Simulation summary

When La2Co2NiPtAs4 [C222] is calculated with GGA-PBEsol (remark: doubtful: the cell and its end members may not have kept one structure), the energy of mixing from LaCoNiAs2 and LaCoPtAs2 in the I-4m2 structure is -6.405 meV/atom.